formula	space group	functional	remark	result
trigonal Sr3NiRh2O9	P-3m1	r2SCAN+U	-	magnetic moment 0.40 μB per atom
orthorhombic Rh3PdSb2	Pmc2_1	r²SCAN	-	absorptive part of the interband relative permittivity at 0.5 eV 42; absorptive part of the interband relative permittivity at 0.75 eV 42; absorptive part of the interband relative permittivity at 1 eV 39; absorptive part of the interband relative permittivity at 1.25 eV 34; absorptive part of the interband relative permittivity at 1.5 eV 26; absorptive part of the interband relative permittivity at 2 eV 20
rhombohedral Sr2Mg(BO3)2	R-3m	r2SCAN shifted to the HSE06 gap	-	long-wavelength refractive index 1.72; electronic part of the relative permittivity (εel) 2.96; real part of the complex refractive index at 589 nm 1.74; long-wavelength birefringence 0.074; optical anisotropy Δn (589 nm) 0.077; V-number 65
tetragonal ordered Ca4Sb2.5As0.5	I-4	r2SCAN+rVV10	metallic, and in good metals electrons carry most of the heat	ratio of bulk to shear moduli (K/G) 2.09; longitudinal wave velocity 4.18 km/s; transverse sound velocity 2.26 km/s; average acoustic velocity 2.52 km/s; θ_Debye 244 K; κL,min 0.51 W/(m K)
cubic Y12Cu6In	Im-3	r²SCAN	-	atomic volume 25.4 A^3/atom
monoclinic LaMg2Cu2	C2/m	r²SCAN	-	K0 56 GPa
AgInTeS4	Imma	r²SCAN	-	atomic volume 23.7 A^3/atom
rhombohedral LuSF	R-3m	r²SCAN	-	energy separation ΔE to the next valence band 0.00 eV
monoclinic La4GeBiSe2	P2/m	r2SCAN+rVV10	-	absorptive part of the interband relative permittivity at 0.5 eV 1.5; absorptive part of the interband relative permittivity at 0.75 eV 0.90; absorptive part of the interband relative permittivity at 1 eV 3.3; absorptive part of the interband relative permittivity at 1.25 eV 6.8; absorptive part of the interband relative permittivity at 1.5 eV 8.8; absorptive part of the interband relative permittivity at 2 eV 6.7
monoclinic Ca2V2O7(O2)	C2/c	r2SCAN shifted to the HSE06 gap	-	photon energy hν at the 1 per micron onset of direct absorption 4.29 eV; theoretical onset–gap separation (E_onset − E_gap) 0.19 eV; photon energy hν at the 10 per micron onset of direct absorption 5.51 eV; linear absorption coefficient (direct transitions, 589 nm) 0.00 per μm; ideal PCE at 0.5 μm absorber thickness (direct transitions only) 0.0 %
monoclinic MnNi4Cu3	P2/c	r²SCAN	-	Mn 3d orbital occupancy per atom 5.7; DOS-weighted average of E − EF over occupied Mn 3d states -2.87 eV; Ni 3d orbital occupancy per atom 8.9; DOS-weighted average of E − EF over occupied Ni 3d states -1.88 eV; Cu 3d orbital occupancy per atom 9.7; DOS-weighted average of E − EF over occupied Cu 3d states -3.14 eV
monoclinic XeF3	P2_1/c	r2SCAN+rVV10	-	ratio of bulk to shear moduli (K/G) 1.98; longitudinal wave velocity 2.54 km/s; transverse sound velocity 1.39 km/s; average acoustic velocity 1.55 km/s; θ_Debye 178 K; κL,min 0.44 W/(m K)